| Formula | Space group | Case | Method | Remark | Isotropic ¹⁹F hyperfine coupling constant [MHz] | Anisotropic hf coupling A_aniso of ¹⁹F (A∥ = A_iso + 2A_aniso) [MHz] |
|---|---|---|---|---|---|---|
| anatase titanium(IV) oxide | I4₁/amd | substitutional N on the O site paired with substitutional F on the O site, charge +1, spin 1/2, about Cs symmetry, nucleus: F with 3 Ti at 2.05 to 2.26 Å, part of the defect, 2.54 Å from the atom with the most spin | r²SCAN on HSE06 geometries | this charge is never the stable one; in a test radical the isotropic part was over 25% off the all-electron value | -10.1 | -4.55 |
| theta-aluminium oxide | - | substitutional Mg on the Al site paired with substitutional F on the O site, charge -1, spin 1/2, on the O site with 3 Al at a mean 1.83 Å and the Al site with 6 O at a mean 1.93 Å, about C1 symmetry, nucleus: F with 2 Al at 1.85 to 1.89 Å and 1 Mg at 2.14 Å, part of the defect, 1.89 Å from the atom with the most spin | PBEsol on HSE06 geometries | this charge is never the stable one; in a test radical the isotropic part was over 25% off the all-electron value | 1077 | 43.0 |